First-principles data

Compound  System  Theory  Remark  Infrared intensity (per cell, field normal to the surface) [km/mol]
α-cristobalite SiO₂(101) surface with 4.9 single silanol groups per nm²  band of the bend of CH bonded to two C and Hf (the 2nd highest in wavenumber of 6 such; 2 modes per cell) at the reacting site after the step O-H* + HfCp2Cl2 → O-Hf(C5H5)2Cl* + HCl, lateral cell size 1.6 nm²  r2SCAN+rVV10  not checked against measurements; the product may have lower forms  0.1